monoclinic Mn₂F₅ in C2/c, no. 15 was studied in r2SCAN+U+rVV10, where its cell volume per atom equals 13.1 A^3/atom.
monoclinic Tl₂Cd₃PoTe₃ in P2₁/m, no. 11 was studied in HSE06 hybrid DFT, where its theoretical minimum direct band gap equals 1.04 eV.
monoclinic FeVO(AsO₄) in C2/c, no. 15 was studied in r2SCAN+U, where its magnetic moment per atom equals 0.25 μ_B/atom.
Within r2SCAN+D4, W3Te2Br2 in R3 is found to have a magnetic moment per atom of 0.00 μ_B/atom.